Computed values

Ta2NbMoCo12 intermetallic (space group C2), neutral vacancy on the Ta sublattice, 32-atom cell by LDA => mean density of states in a window of roughly ±0.4 eV centred on EF 1.314 states/eV per atom, spin polarization near EF -9.59 %, total spin magnetic moment of the cell 6.685 μB, maximum site-projected spin moment 0.763 μB
V2W3CN4 (space group P3m1), neutral vacancy on the W sublattice (site 3 of 3), 40-atom cell by HSE => mean density of states in a window of roughly ±0.4 eV centred on EF 0.129 states/eV per atom
chromium cobalt boride CrCoB (space group Fmmm), neutral Co antisite on the Cr site, 36-atom cell, from the pure elements by GGA-PBEsol => E_f 0.11 eV
CaMg2Zn9 (space group C2/m) by PET-MAD-S 1.6 (machine-learned potential) => mean atomic volume 16.5 Å³/atom
Cu2Nb8O21 (space group C2/m) by r²SCAN => ΔEf -2.65 eV per atom
SrIn5 intermetallic (space group P6/mmm), (10-10) face, 9.0 Å film by HSEsol => mean density of states in a window of roughly ±0.2 eV centred on EF 0.366 states/eV per atom
Nb5CoRu5Pt (space group Imm2) by SevenNet-0 (machine-learned potential) (remark: doubtful: it relaxed to a cell whose proportions differ from the given one's by over 8%) => ΔEf -0.23 eV per atom
Rb3VCO8 (space group Cm), neutral O vacancy (site 4 of 6), 26-atom cell, from the pure elements by r²SCAN => E_f 4.59 eV
barium aluminum silicide BaAl2Si2 (space group I4/mmm), (101) face, 8.0 Å film by HSE => WF 4.10 eV
Fe5Co3B4 (space group Cm) by HSE => mean density of states in a window of roughly ±0.4 eV centred on EF 0.282 states/eV per atom, spin polarization near EF -19.32 %, maximum site-projected spin moment 3.057 μB
ordered In0.5Ga0.5Te (space group P3m1), 2D slab, 2 layers by HLE17 => calculated lowest direct band-gap energy E_dir 1.225 eV
PdRuF6 (space group R-3), Fe substituting for Ru, 1 in 4 by LDA => mean density of states in a window of roughly ±0.4 eV centred on EF 0.634 states/eV per atom, spin polarization near EF -24.80 %, total spin magnetic moment of the cell 5.083 μB, maximum site-projected spin moment 3.723 μB
NbWB (space group Cmcm) by GGA-PBEsol (remark: without LO-TO splitting) => maximum zone-center phonon frequency (no LO-TO splitting) 617 cm⁻¹
lead iron hafnium oxide PbFe2HfO6 (space group Pmn2_1), (010) face, 11.1 Å film by r²SCAN (remark: not the ground state) => magnetization M 1.00 μ_B/atom
Cs2Ti2Te3Se (space group P1) by HSE => bulk modulus B0 11 GPa
Co4NiCu2 (space group R3m) by WC => mean density of states in a window of roughly ±0.2 eV centred on EF 0.921 states/eV per atom, spin polarization near EF -64.15 %, maximum site-projected spin moment 1.640 μB
CaRuO3 (space group P6322) by MACE-MPA-0 (machine-learned potential) => Hill shear modulus 43.74 GPa, isotropic Young's modulus in the Voigt–Reuss–Hill (VRH) scheme 115.5 GPa, elastic constant C11 150.2 GPa, elastic constant C12 82.84 GPa, elastic constant C13 68.23 GPa, elastic constant C33 241.2 GPa
cobalt telluride Co5Te6 (space group R-3), (10-11) face, 16.2 Å film by SG4 => WF 4.48 eV
Mg3S2Te (space group Cm) by mBJ => me* 0.32 m_0
Co3Pd2 (space group P3m1) by HSE (remark: doubtful: the cell isn't fully relaxed) => mean density of states in a window of roughly ±0.4 eV centred on EF 0.375 states/eV per atom, spin polarization near EF -39.31 %, maximum site-projected spin moment 2.360 μB
Zr3Ti2Ag (space group P4/mmm), (110) surface, 4.3 Å film by EAM (force field) => surface energy per unit area 1.51 J m⁻²
lithium silver titanium sulfide Li2Ag2TiS4 (space group I-42m), substitutional vanadium on the Ti site, 1 in 4 by HSE => substitution energy E_sub 1.55 eV
ordered Mg0.4Cd0.6S0.2Te0.8 (space group Cm), (010) face, 9.0 Å film by vdW-DF2 (remark: doubtful: it includes the strain energy of another functional's geometry) => surface energy per unit area 0.32 J m⁻²
Ru2Ni3Al5 (space group Cmmm) by GGA-PBEsol => mean density of states in a window of roughly ±0.4 eV centred on EF 0.442 states/eV per atom
Pt2CuAl2 intermetallic (space group P4/mbm), neutral vacancy on the Al sublattice, 30-atom cell, from the pure elements by vdW-DF-cx (remark: doubtful: it includes the strain energy of another functional's geometry) => E_f 2.50 eV
Ti3Nb3C2N4 (space group Pm), neutral C vacancy (next to 4 Nb and 2 Ti), 24-atom cell, from the pure elements by r²SCAN (remark: doubtful: it includes the strain energy of another functional's geometry) => E_f 0.56 eV
Au6AgIn2 intermetallic, (100) thin film, about 9 Å thick by HSEsol => calculated band gap 0.00 eV
Ti2VSi2Ge (space group Cmmm), (010) face, 6.4 Å film by r²SCAN (remark: doubtful) => magnetization M 0.12 μ_B/atom
ordered Hf1.5Ti1.5Ni2Zn (space group I4/mmm) by r²SCAN => mean density of states in a window of roughly ±0.4 eV centred on EF 1.082 states/eV per atom
Zr2TiZn3 intermetallic, (101) thin film, about 12 Å thick ({310} on the underlying cubic axes) by HSE => WF 3.94 eV
Ge2Si3C3 (space group Pm) by GGA-PBEsol => mean density of states in a window of roughly ±0.4 eV centred on EF 0.173 states/eV per atom
InSbSe2 (space group R-3m), (11-20) surface, 18.7 Å film by HSEsol => calculated band gap 0.00 eV